Q: What does r2SCAN with half a core hole give for the O atom (of those within 4 Å) whose 1s level changes most at an O vacancy (charge +2) in low-density amorphous structure of InGaZnO4 at 5.24 grams per cubic centimetre (remark: such values missed their lab check; a learned potential made the glass; most sites include a lasting rearrangement of the glass)?
A: The 16-site average of the O K-edge NEXAFS centroid shift with respect to the same atom in the defect-free cell is -0.23 eV, the defect-induced shift of the O K-edge XAS centroid for the same atom (lowest of 16 sites) is -0.64 eV, the maximum signed shift among 16 sites of the O K-edge NEXAFS centroid from that of the same atom in the defect-free cell is 0.09 eV and the SD (1σ) of the shift in O K-edge XANES centroid energy over 16 sites is 0.21 eV.